Simulation summary

A N–Ga defect pair (NO–GaIn) in cubic indium oxide (charge +3, spin 1, on the In site with 6 O at a mean 2.19 Å, about C1 symmetry, nucleus: In with 6 O at 2.09 to 2.48 Å, 3.36 Å from the atom with the most spin) was studied in HSE06 (remark: the ground state is unsure; the isotropic part lacks core polarization), where its ¹¹⁵In isotropic hyperfine constant equals 1.91 MHz and its axial hyperfine parameter b for indium-115 (with A∥ = a + 2b) equals 2.76 MHz.